a substrate-free HfO2 film 8 cation layers thick, cut parallel to the (100) plane of the tetragonal P42/nmc crystal (indexed on a 3.6 × 3.6 × 5.2 Å cell, with 3 × (O replaced by NH) on each face per 37 Å² cell) was studied in r2SCAN+rVV10 (remark: not checked against measurements; it may have no barrier to the lower form; only metastable), where its Δd_1,2/d_bulk (cation layers counted from the surface, average of both surfaces) equals -14.8 %, its Δd_2,3/d_bulk (cation layers counted from the surface, average of both surfaces) equals 5.1 %, its Δd_3,4/d_bulk (cation layers counted from the surface, average of both surfaces) equals 1.6 % and its Δd_4,5/d_bulk (cation layers counted from the surface, average of both surfaces) equals -2.0 %.
Within r2SCAN+rVV10, a free-standing (111) slab of polar orthorhombic (Pca21) Hf0.5Zr0.5O2 with 5 cation layers (polar axis c, Hf and Zr in alternate planes, with 3 H2O taken up on each face per 45 Å² cell) (remark: not checked against measurements) is found to have a relative change in interlayer spacing from the bulk value for cation layers 1 and 2 (layer 1 at the positive face of the polarisation) of 1.2 %, a relative change in interlayer spacing from the bulk value for cation layers 2 and 3 (layer 1 at the positive face of the polarisation) of 0.7 %, a relative change in interlayer spacing from the bulk value for cation layers 3 and 4 (layer 1 at the positive face of the polarisation) of 0.5 % and a relative change in interlayer spacing from the bulk value for cation layers 4 and 5 (layer 1 at the positive face of the polarisation) of 0.3 %.
Within r2SCAN+rVV10, a free-standing (101) slab of polar orthorhombic (Pca21) ZrO2 with 12 cation layers (polar axis c, bare, faces named by its polarization as cut) (remark: this method missed its lab check; the film left that phase as it relaxed, and what it became depends on the search) is found to have a relative change in interlayer spacing from the bulk value for cation layers 1 and 2 (layer 1 at the positive face of the polarisation) of -18.0 %, a relative change in interlayer spacing from the bulk value for cation layers 2 and 3 (layer 1 at the positive face of the polarisation) of 11.9 %, a relative change in interlayer spacing from the bulk value for cation layers 3 and 4 (layer 1 at the positive face of the polarisation) of -3.7 %, a relative change in interlayer spacing from the bulk value for cation layers 4 and 5 (layer 1 at the positive face of the polarisation) of 0.2 %, a relative change in interlayer spacing from the bulk value for cation layers 5 and 6 (layer 1 at the positive face of the polarisation) of -1.2 % and a relative change in interlayer spacing from the bulk value for cation layers 6 and 7 (layer 1 at the positive face of the polarisation) of -0.9 %.